Calculated properties

Formula & Space group & System & Method & Result \\
\hline
Sc3TlN & Pm-3m & - & PBE & E$_{form}$ -1.1 eV/atom \\
Pb$_{2}$NiIrO$_{6}$ & R3m & - & PBE & calculated density 9.88 g cm⁻³; formation energy with respect to competing phases 167 meV/atom; atomisation energy per atom 4.46 eV/atom; DOS at E$_{F}$ 0.49 per eV per atom \\
KMg$_{2}$Zn$_{2}$P$_{3}$ & R-3m & - & LAK & E$_{form}$ -0.7 eV/atom \\
CsBaCuC$_{4}$ & R3m & - & r²SCAN & E$_{form}$ 0.3 eV/atom \\
CaBi$_{3}$O$_{4}$Cl$_{3}$ & I4mm & - & HSE06 & theoretical minimum direct band gap 2.32 eV \\
ScTiV$_{2}$B$_{6}$ & Amm2 & - & r²SCAN & magnetization M 0.0 μ_B/atom \\
Na$_{3}$O(NO$_{2}$) & Amm2 & - & HSE06 & theoretical minimum direct band gap 2.64 eV \\
Cu$_{3}$O$_{4}$ & Cmmm & - & r²SCAN+rVV10 & magnetization M 0.1 μ_B/atom \\
BaTl$_{2}$ & Imma & - & r²SCAN & V/N 34 Å³/atom \\
SrEu(SO3)2 & Pm & - & r²SCAN+rVV10 & V/N 14 Å³/atom \\
Ce$_{2}$OsIr$_{3}$ & P6$_{3}$/mmc & - & PBE & theoretical bandgap energy 0.0 eV \\
KCo$_{2}$Sn$_{2}$ & I4/mmm & spin-paired calculation & r²SCAN & calculated density 5.75 g cm⁻³; atomisation energy per atom 3.13 eV/atom; DOS at E$_{F}$ 0.90 per eV per atom \\